crystal	space group	system	theory	remark	result
slab model of the orthorhombic Pca21 Hf0.5Zr0.5O2 (101) surface (free-standing, 8 cation layers)	-	polarization along the c axis, alternating Hf/Zr layers, coverage of 3 H2O per 37 Å² on each surface	r2SCAN+rVV10	not checked against measurements; it may have no barrier to the lower form; only metastable	spacing between cation layers 7 and 8 (counted from the polarization's positive face) 1.859 Å
alpha-quartz SiO2	P3221	Mg on Si's site next to Sn on Si's site, net spin 1 μB at charge -1 and 0 μB at charge -2, in a metastable form at charge -2	r2SCAN	such values missed their lab check	relaxation energy (charge -1, from the geometry of charge -2) 0.89 eV; Huang Rhys factor (charge -1, from the geometry of charge -2) 29; effective phonon energy (charge -1, along the -1/-2 configuration coordinate) 21 meV; relaxation energy (charge -2, from the geometry of charge -1) 1.46 eV; Huang Rhys factor (charge -2, from the geometry of charge -1) 53; effective phonon energy (charge -2, along the -1/-2 configuration coordinate) 22 meV